Simulation summary

The (043) surface of NaTa3N5 (space group Cmcm) was studied in r2SCAN meta-GGA, where its surface energy equals 1.17 J/m^2. Within r2SCAN meta-GGA, the (021) facet of Al7 N8 Sc1 (space group Cm) is found to have a surface energy of 2.13 J/m^2. The (11-26) facet of Ga6 La2 Sr1 (space group P6/mmm) was studied in r2SCAN meta-GGA, where its surface energy equals 1.09 J/m^2. The (20-21) facet of Re1 Ru3 (space group P6_3/mmc) was studied in r2SCAN meta-GGA, where its surface energy equals 3.32 J/m^2. The (001) facet of Co5 Ga1 Mn4 (space group P4/mmm) was studied in r2SCAN meta-GGA, where its surface energy equals 2.01 J/m^2. The (221) facet of Ge2 Mg1 Tm2 (space group P4/mbm) was studied in r2SCAN meta-GGA, where its surface energy equals 1.37 J/m^2. The (011) surface of SbP2O7 (space group P21/c) was studied in r2SCAN meta-GGA, where its surface energy equals 0.83 J/m^2. Within r2SCAN+rVV10, the (0001) facet of Ga3 Se1 (space group R-3m) is found to have a surface energy of 0.52 J/m^2.